| compound | symmetry | theory | remark | maximum atomic magnetic moment μ_max [μ_B] | magnetisation μ_0M [T] | magnitude of the spin polarization at the Fermi level [%] | energy advantage of parallel spin alignment over the best alternative arrangement [meV per magnetic atom] |
|---|---|---|---|---|---|---|---|
| Ni4BeHg2Zn2 | I4/mmm, tetragonal | r2SCAN meta-GGA | the magnetic order is undecided | 0.12 | 0.02 | 2 | 1 |